Computed values

Formula	Space group	Theory	Computed Eg^dir − Eg (DD-RSH-CAM) [eV]
ZnAl2SnAs4	I-4	DD-RSH-CAM with spin-orbit coupling	0.01